[r2SCAN-D4/SMD//B3LYP-D4] wet-etch step in which H3PO4(aq) and H3O⁺(aq) together cleave the B-O bond of B(OH)F-OSi(OH)3 (model cluster for borosilicate glass), associative reaction path, 1 M etchant as a preformed complex, 3 added explicit waters (remark: this method missed its lab check): Gibbs free energy barrier at 25 °C (largest rise from the reactants or any preceding minimum) = 50.6 kJ mol⁻¹, lg(k/s⁻¹) per bond from Eyring theory at 25 °C and c(preassociated etchant) = 1 mol/L = 3.9
[r2SCAN-D4/SMD//B3LYP-D4] the aqueous cleavage of the V-O bond of VO(OH)2-OVO(OH)2 (a cluster model of V2O5) by HF2⁻, 3 further explicit waters, etchant at 1 mol/L, a path on which the metal first binds the new group (remark: this method missed its lab check; the metal has fewer neighbors than in many solids, so may react far more easily than its film; the metal may hold too few waters; ωB97M-V's barriers on metals are below measured ones; forms with a further bridge, which can be much lower, were left out): Gibbs free energy barrier at 25 °C (largest rise from the reactants or any preceding minimum) = 32.5 kJ mol⁻¹, per-bond log10 TST rate (rate in s⁻¹) for 1 M etchant at T = 25 °C = 7.1